H diffusion along the Σ13 (31-40)[0001] symmetric tilt grain boundary in hcp Ru; RPBE (remark: the same calculation in r2SCAN missed its lab check); segregation energy from its most stable site in bulk Ru (negative if bound) -0.19 eV
Zn diffusion along the coincidence interface of Ru(0001) with Ti-terminated TiN(111), matched at 16:13 surface cells, rotated by 13.9°, TiN strained by 0.3% and 0.3%; DFT-r2SCAN (remark: this method missed its lab check; an idealized interface); segregation energy from its most stable site in bulk Ru (negative if bound) -0.53 eV